Crystal	Functional	Work of separation [J/m²]	Shortest distance across [Å]	Interface dipole [eV]
monoclinic La2SiO5(010) covered by cubic SrSe(100)	r²SCAN+rVV10	0.79	2.50	0.62